Simulation summary

Q: What does r²SCAN give for Suzuki-type CdCl₈Na₆ (temperature: 150, grain: 20)?
A: The LTC in the direction of easiest heat flow at 150 K from the phonon Boltzmann equation at the r2SCAN level is 3.01 W/m-K, the lattice contribution to the thermal conductivity at 150 K (directional average, single isotope per element, r2SCAN + BTE) is 3.06 W/m-K, the proportion of heat-carrying phonon scattering due to four-phonon interactions in an r2SCAN BTE calculation at 150 K is 8.4 %, the MFP below which phonons contribute 50% of κ_lat at 150 K (r²SCAN, BTE) is 17.6 nm, the κ_L along a at 150 K (BTE, r2SCAN) is 3.01 W/m-K and the lattice thermal conductivity along the b axis at 150 K (BTE, r2SCAN) is 3.01 W/m-K.